Simulation summary

Si(110) with a nitrided SiO2 layer, Si dangling bond (backed by three Si, a centre of the Pb family) near the interface, 0.8 Å into the Si from interface 1 | DFT-r2SCAN (remark: one site in one model; shallow levels aren't counted) | stable charge with the Fermi level at the VBM of Si: 0.00 e | stable charge with the Fermi level at the CBM of Si: -1 e